Simulation summary

At the r2SCAN+rVV10 with HSE06 band edges level, a tetragonal ZrO<sub>2</sub>(001)/ZnSe(100) junction shows a valence-band offset (ZrO<sub>2</sub> minus ZnSe) of -3.86 eV and a conduction-band offset (ZrO<sub>2</sub> minus ZnSe) of -0.507 eV.